Calculated properties

Task: estimate the DFT (r2SCAN) result for Sr2Pt4AgSn3 (P-4m2).
Answer: nearest neighbours (Pt–Sn) 2.61 Å, nearest neighbours (Pt–Ag) 2.72 Å and nearest neighbours (Sr–Pt) 3.45 Å

Q: What does r2SCAN+U give for Mn6NaO24P7 (P21/m, No. 11)?
A: The field gradient Vzz (Na) is 0.69 ×10²¹ V/m², the field gradient's asymmetry (Na) is 0.71, the quadrupole coupling size (Na) is 1.74 MHz and the highest NQR line (Na) is 0.943 MHz.